First-principles data

Compound, Case, Theory, Remark, a_iso(⁸⁷Sr) [MHz], Dipolar hyperfine coupling constant T of ⁸⁷Sr (A∥ = a_iso + 2T) [MHz]
baddeleyite-type HfO₂, "strontium atom occupying a hafnium lattice site (SrHf), charge -1, spin 1/2, about C1 symmetry, nucleus: Sr with 7 O at 2.28 to 2.48 Å, part of the defect, 2.38 Å from the atom with the most spin", DD-PBE0 on HSE06 geometries, this charge is never the stable one; the isotropic part lacks core polarization, -16.8, -5.56
antiferrodistortive SrTiO₃, "zinc atom occupying a titanium lattice site (ZnTi), charge -1, spin 1/2, about C1 symmetry, nucleus: Sr with 12 O at 2.51 to 2.97 Å, 2.51 Å from the atom with the most spin", PBEsol on HSE06 geometries, this charge is never the stable one; some of the distortion may be the host's own; the isotropic part lacks core polarization, 2.80, -0.27